Computed values

formula  space group  case  theory  remark  theoretical bandgap energy [eV]
CoSnF6  I4/m  spins alternating (101) planes  GW (G0W0@HSE06)  doubtful: the cells may differ in a second way, such as a distortion that only some of them made, so their differences needn't come from the stated change  5.60
Mn3Hg3S4Te2  P3m1, No. 156  -  DFT-r2SCAN  -  0.00
BiSbSe3  Cc  -  DFT-r2SCAN  -  0.44
Pd2S3  R-3m, No. 166  -  LAK  -  0.00